{"compound": "surface reaction CH₃CHCH₂_ads → CH₃CHCH_ads + H_ads on NiAl(110), Al/Ni termination", "method": "rev-vdW-DF2", "remark": "this method missed its lab check", "intrinsic activation energy of the surface step, from the adsorbed reactant [eV]": 0.78, "TS energy vs. gas-phase reactant [eV]": 0.36}
{"compound": "the reaction SiF2N(CH3)2* → SiFN(CH3)2* + F* on Si-terminated MnP-type RhSi(011) (axes b < a < c)", "method": "optB88-vdW//rev-vdW-DF2", "remark": "the same calculation in rev-vdW-DF2 missed its lab check", "intrinsic activation energy of the surface step, from the adsorbed reactant [eV]": 0.65}
{"compound": "the reaction SiClN(CH3)2* → N(CH3)2* + SiCl* on Ni/Si-terminated NiSi(111)", "method": "r2SCAN+rVV10//rev-vdW-DF2", "remark": "the same calculation in rev-vdW-DF2 missed its lab check; the surface itself rearranges; the saddle has no imaginary mode on a rigid slab; the barrier may be too low, as DFT didn't follow the whole path", "intrinsic activation energy of the surface step, from the adsorbed reactant [eV]": 0.45}
{"compound": "reaction MoO(acac)2* → Mo(acac)2* + O* on Mo(110)", "system": "acac: acetylacetonate", "method": "optB88-vdW//rev-vdW-DF2", "remark": "the same calculation in rev-vdW-DF2 missed its lab check", "intrinsic activation energy of the surface step, from the adsorbed reactant [eV]": 0.88}
{"compound": "bond-breaking step RuOF* → RuO* + F* on iodine-precovered ruthenium (0001), 5.9 I nm⁻²", "system": "supercell area of 1.02 nm²", "method": "rev-vdW-DF2", "remark": "this method missed its lab check on clean surfaces' barriers; the barrier may be too low, as DFT didn't follow the whole path", "intrinsic activation energy of the surface step, from the adsorbed reactant [eV]": 0.79, "Ea of the reverse step, with the products adsorbed apart as the reference [eV]": 1.11, "difference in gas-referenced transition-state energy between the covered and clean surfaces (covered − clean) [eV]": 0.90}
{"compound": "surface reaction SiHF₃_ads → SiF₃_ads + H_ads on CoSi(100), Co/Si termination", "method": "r2SCAN+rVV10//rev-vdW-DF2", "remark": "the same calculation in rev-vdW-DF2 missed its lab check; the slab's lower magnetic state isn't used", "intrinsic activation energy of the surface step, from the adsorbed reactant [eV]": 0.23, "TS energy vs. gas-phase reactant [eV]": -1.20}
{"compound": "the reaction SiF2* → SiF* + F* on Si-terminated TaSi2(10-12)", "method": "optB88-vdW//rev-vdW-DF2", "remark": "the same calculation in rev-vdW-DF2 missed its lab check; the surface itself rearranges", "intrinsic activation energy of the surface step, from the adsorbed reactant [eV]": 0.48, "TS energy vs. gas-phase reactant [eV]": -1.22}
{"compound": "surface reaction Ti(NH₃)Br_ads → TiBr_ads + NH₃_ads at the N/Ti-terminated (100) surface of TiN", "method": "rev-vdW-DF2", "remark": "this method missed its lab check", "intrinsic activation energy of the surface step, from the adsorbed reactant [eV]": 0.56}